Zr2Ti2Mo (space group R-3m) was studied in r²SCAN, where its mean interband contribution to Im ε between 800 and 2500 nm equals 40.2, its mean absorption cross section per unit volume of a small sphere in water at wavelengths from 700 to 1350 nm equals 4.3 μm² per μm³ and its mean absorption cross section per unit volume of a small sphere in water at wavelengths from 400 to 700 nm equals 11.0 μm² per μm³. LaSb2O (space group Pmn21) was studied in r²SCAN, where its mean interband contribution to Im ε between 800 and 2500 nm equals 40.7, its mean absorption cross section per unit volume of a small sphere in water at wavelengths from 700 to 1350 nm equals 2.1 μm² per μm³ and its mean absorption cross section per unit volume of a small sphere in water at wavelengths from 400 to 700 nm equals 15.2 μm² per μm³.